Calculated properties

Q: What does DFT (LDA) give for the KYF4 (11-20) surface (R-3m, rhombohedral) (4.0 Å film)?
A: The valence band maximum below the vacuum level is 8.2 eV.

Q: What does HSE03 give for the wurtzite BN (11-20) surface (5.1 Å film)?
A: The valence band maximum below the vacuum level is 7.3 eV.